{"compound": "gaseous hydroxytrimethylsilane (SiMe3(OH))", "system": "Si atom (bonded to O and 3 C), isolated-molecule calculation", "method": "r²SCAN+rVV10", "silicon–oxygen bond length [Å]": 1.66, "distance from Si to its nearest bonded C neighbour [Å]": 1.86, "largest bonded Si–C distance [Å]": 1.87}
{"compound": "α-cristobalite SiO2(101) slab with single (Q3) silanols at a coverage of 4.9 nm⁻²", "system": "surface Si atom (bonded to 3 O, and to O of the adsorbate; 1.4 Å below the adsorbate-free surface's top heavy atom) beside the adsorbed product of the step OH* + MeSO3H → O3SMe* + H2O, 0.61 nm⁻² coverage", "method": "r²SCAN+rVV10", "remark": "the product may have lower forms", "silicon–oxygen bond length [Å]": 1.60, "silicon–oxygen bond distance to the adsorbate [Å]": 1.66}
{"compound": "rutile GeO2", "space_group": "P42/mnm", "system": "Si on Ge's site next to a vacancy of Ge, charge -4, C1 but nearly Cs symmetry", "method": "RPBE at r²SCAN's lattice", "d_min(Si–O) at the defect [Å]": 1.663}
{"compound": "adsorbate-free Cu(111)", "system": "Si atom (bonded to O and 3 C) of intact adsorbed SiMe3(OMe), 1.14 nm⁻² coverage", "method": "r²SCAN+rVV10", "silicon–oxygen bond length [Å]": 1.69, "distance from Si to its nearest bonded C neighbour [Å]": 1.86, "largest bonded Si–C distance [Å]": 1.87, "height h above the top non-H atom of the adsorbate-free slab [Å]": 3.6}